According to DFT-LDA, SnGe13 in P1 has a density of states within about 0.4 eV of the Fermi level of 0.055 states/eV per atom.
According to HSE12, YNb2Ru3 in P4/mmm has a theoretical band gap of 0.00 eV.
At the DFT (r2SCAN) level, a neutral platinum vacancy (V_{Pt}) (5-fold site) in tetragonal AlPt3Ca2Ge4 in P-4m2 (30 atoms per supercell) shows a density of states within about 0.4 eV of the Fermi level of 0.365 states/eV per atom.
According to DFT (PBEsol), neutral nickel on the cobalt site (Ni_{Co}) in tetragonal NiPtCoFe in I-4m2 (32 atoms per supercell) has a density of states within about 0.4 eV of the Fermi level of 0.969 states/eV per atom, a spin polarisation near the Fermi level of -42.58 %, a net spin moment of the cell of 43.04 μB and a largest spin moment on one atom of 2.857 μB.
At the DFT (r2SCAN) level, Zr2AgAl2 in P4/mbm shows an energy of formation of -0.41 eV per atom.
According to hybrid DFT (HSE06), a neutral yttrium vacancy (V_{Y}) in tetragonal Mo2YSi2C in P4/mmm (48 atoms per supercell) has a density of states within about 0.4 eV of the Fermi level of 0.341 states/eV per atom.
According to r²SCAN+SOC, rhombohedral La4AsTe3 in R-3m has a density of states within about 0.4 eV of the Fermi level of 0.551 states/eV per atom.
At the DFT (PBEsol) level, a substitutional manganese impurity at the lithium site (Mn_{Li}) (site 2 of 2) in orthorhombic GaLi3Cs2O4 in Ibam (sublattice concentration 1/12) shows a substitution energy of 3.78 eV.
According to hybrid DFT (HSE06), the (010) monoclinic Cd3S2Se surface in Cc (3.6 Å thick layer) has a mean distance to the nearest neighbour of 2.483 Å, a distance between the film's outermost nuclei of 2.101 Å and a shortest distance between two atoms of 2.461 Å.
According to hybrid DFT (HSE06), a substitutional antimony impurity at the arsenic site (Sb_{As}) in tetragonal RhLaAsO in P4/nmm (sublattice concentration 1/8) has a density of states within about 0.4 eV of the Fermi level of 0.352 states/eV per atom.
According to PET-OMat-S (machine-learned potential), the (11-20) rhombohedral Pb4MgS2Se3 surface in R3m (4.2 Å thick layer) (remark: doubtful: the cells may differ in a second way, such as a distortion that only some of them made, so their differences needn't come from the stated change) has a surface energy of 0.16 J/m².
At the DFT (r2SCAN) level, the (10-10) corundum-type diindium trisulfide surface (3.8 Å thick layer) shows a surface energy of 0.23 J/m².
According to hybrid DFT (HSE06), rhombohedral ZnSnSbBi in R3m has a theoretical band gap of 0.00 eV.
According to DFT-LDA, neutral antimony on the sulfur site (Sb_{S}) (6-fold site) in triclinic InSbSTe2 in P1 (30 atoms per supercell) has a theoretical gap between filled and empty levels of 0.000 eV.
According to r²SCAN+D3(BJ), tetragonal Sn4Ir4In2Ba in I-42m has an energy of formation of -0.47 eV per atom.
At the mBEEF level, the (11-20) trigonal OsRuSrO6 surface in P312 (5.3 Å thick layer) shows an ionization potential of 4.52 eV.
At the DFT (PBEsol) level, a substitutional lead impurity at the indium site (Pb_{In}) (site 2 of 2) in trigonal In3Y9N2 in P-3m1 (sublattice concentration 1/6) shows a substitution energy of 0.03 eV.
At the mBEEF level, a neutral silicon vacancy (V_{Si}) in tetragonal Cu2ScSi2 in I4/mmm (25 atoms per supercell) shows a density of states within about 0.4 eV of the Fermi level of 0.312 states/eV per atom.
According to DFT (PBEsol), tetragonal Co4TaTi5 in P4/mmm has a volume of 13.5 Å³ per atom.
According to hybrid DFT (HSE06), rhombohedral GeSi6C in R3m has a density of states within about 0.2 eV of the Fermi level of 0.021 states/eV per atom.
According to hybrid DFT (HSE06), the (001) surface of SrAg2GeS4 in I222 (7.6 Å film) has an electron affinity of 3.41 eV.
According to DFT (r2SCAN), B substituting for O in Sr3MgO in Pm-3m (1 in 8) has a substitution energy of 7.99 eV.
At the DFT (PBEsol) level, monoclinic In3YLa2SeS5 in Cm shows a theoretical band gap of 1.05 eV.
At the DFT-LDA level, neutral interstitial hydrogen (H_{i}) in hexagonal InAu2Sr in P6_3/mmc (32 atoms per supercell) shows a density of states within about 0.4 eV of the Fermi level of 0.427 states/eV per atom.
According to r²SCAN+D3(BJ)+SOC, the (100) tetragonal Ag2LaSi2 surface in I4/mmm (6.4 Å thick layer) has a work function of 3.93 eV.
At the HSE12s level, monoclinic AuCa2Sr2 in C2/m shows a density of states within about 0.4 eV of the Fermi level of 0.856 states/eV per atom.
At the DFT (PBEsol) level, a substitutional lanthanum impurity at the yttrium site (La_{Y}) in orthorhombic Mn2YPN in Cmcm (sublattice concentration 1/6) (remark: doubtful: the cells may be in different spin or electronic states, so their differences needn't come from the stated change) shows a spin polarisation near the Fermi level of -4.18 %, a net spin moment of the cell of 2.156 μB and a largest spin moment on one atom of 0.972 μB.
At the PET-OMat-S (machine-learned potential) level, the (110) surface of TiTaMo2 in P4mm (4.4 Å film) shows a surface energy of 2.28 J/m².
At the r²SCAN+rVV10 level, orthorhombic ScTeI in Pmmn shows a theoretical smallest direct gap of 1.008 eV.
At the vdW-DF2 level, a neutral titanium vacancy (V_{Ti}) in tetragonal InPt6Ti in P4/mmm (32 atoms per supercell) shows a density of states within about 0.4 eV of the Fermi level of 0.643 states/eV per atom.
At the DFT (PBEsol) level, a substitutional arsenic impurity at the silicon site (As_{Si}) (site 2 of 3) in rhombohedral Ni2MoSi3 in R3m (sublattice concentration 1/12) shows a density of states within about 0.4 eV of the Fermi level of 0.504 states/eV per atom.
According to optPBE-vdW, a substitutional manganese impurity at the cobalt site (Mn_{Co}) in tetragonal CoY2MgC in P4/mmm (sublattice concentration 1/6) has a density of states within about 0.4 eV of the Fermi level of 0.577 states/eV per atom.